Simulation summary

Calculations on the etch step (*CH2)SiF3 + HCl(g) → *CH3 + SiClF3(g) (HCl breaking the last Si-C back bond) on α-cristobalite SiO2(101) with 4.9 single silanols per nm² (1.63 nm² cell) with HSE06-D3(BJ)//r²SCAN+rVV10 (remark: not checked against measurements) yield an adsorption energy before reaction (negative if bound) of -0.47 eV, a reaction energy (from the separated reactants to the separated products) of -0.45 eV, a reaction energy (from the separated reactants to the adsorbed products, before desorption) of -0.68 eV and a desorption energy of the gaseous product of 0.23 eV.